DFT results

Task: estimate the PBEsol+DMFT result for the Nb<sub>Cd</sub> defect in wurtzite CdSe in P6<sub>3</sub>mc, #186 (x_Nb = 5.56%).
Answer: maximum dynamically screened moment of a d shell in the paramagnetic state 1.991 μ_B and largest equal-time local magnetic moment of any d shell 2.317 μ_B

Q: What does PBEsol+DMFT give for the Zr<sub>Ti</sub> defect (13-fold site) in Au3 Mn1 Ti4 in P4/mmm, #123 (x_Zr = 25%)?
A: The maximum dynamically screened moment of a d shell in the paramagnetic state is 0.538 μ_B and the largest equal-time local magnetic moment of any d shell is 1.843 μ_B.

Q: What does PBEsol+DMFT give for the (11-20) surface of WCo in R-3m (4.0 Å film)?
A: The maximum dynamically screened moment of a d shell in the paramagnetic state is 0.725 μ_B, the largest equal-time local magnetic moment of any d shell is 1.578 μ_B and the mass enhancement m*/m is 1.961.

Task: estimate the PBEsol+DMFT result for the Cu1 Nb1 Te2(001) surface in P2<sub>1</sub>/m, #11 (6.9 Å thick layer).
Answer: maximum dynamically screened moment of a d shell in the paramagnetic state 0.109 μ_B, largest equal-time local magnetic moment of any d shell 1.728 μ_B and mass enhancement m*/m 1.079

Q: What does PBEsol+DMFT give for the Cu1 Ni1(001) surface in I4<sub>1</sub>/amd, #141 (5.2 Å thick layer)?
A: The maximum dynamically screened moment of a d shell in the paramagnetic state is 0.686 μ_B, the largest equal-time local magnetic moment of any d shell is 1.016 μ_B and the mass enhancement m*/m is 4.402.

Task: estimate the PBEsol+DMFT result for the Nb<sub>Te</sub> defect in Ag2 Se4 Te1 in Pbam, #55 (1 out of 4).
Answer: maximum dynamically screened moment of a d shell in the paramagnetic state 0.061 μ_B and largest equal-time local magnetic moment of any d shell 1.702 μ_B

Q: What does PBEsol+DMFT give for the Co1 In1(10-11) surface in P6/mmm, #191 (10.4 Å thick layer)?
A: The maximum dynamically screened moment of a d shell in the paramagnetic state is 1.230 μ_B, the largest equal-time local magnetic moment of any d shell is 1.681 μ_B and the mass enhancement m*/m is 2.877.

Q: What does PBEsol+DMFT give for ordered HfZrMo<sub>0.75</sub>W<sub>0.25</sub>Ir in P-43m, #215?
A: The maximum dynamically screened moment of a d shell in the paramagnetic state is 0.178 μ_B, the largest equal-time local magnetic moment of any d shell is 1.684 μ_B and the mass enhancement m*/m is 1.060.

Q: What does PBEsol+DMFT give for the Cl<sub>C</sub> defect in rock-salt NbC in Fm-3m, #225 (1 out of 16)?
A: The maximum dynamically screened moment of a d shell in the paramagnetic state is 0.074 μ_B and the largest equal-time local magnetic moment of any d shell is 1.663 μ_B.

Q: What does PBEsol+DMFT give for the Sb<sub>Sn</sub> defect (12-fold site) in Mn3 Se2 Sn2 in R-3m, #166 (1 out of 8)?
A: The maximum dynamically screened moment of a d shell in the paramagnetic state is 2.252 μ_B and the largest equal-time local magnetic moment of any d shell is 2.781 μ_B.

Task: estimate the PBEsol+DMFT result for Zr3Ni4Bi2Sb2 in I-42m.
Answer: maximum dynamically screened moment of a d shell in the paramagnetic state 0.000 μ_B and largest equal-time local magnetic moment of any d shell 0.976 μ_B

Task: estimate the PBEsol+DMFT result for the Mn<sub>Al</sub> defect in B2 CoAl in Pm-3m, #221 (x_Mn = 12.5%).
Answer: maximum dynamically screened moment of a d shell in the paramagnetic state 3.330 μ_B and largest equal-time local magnetic moment of any d shell 3.526 μ_B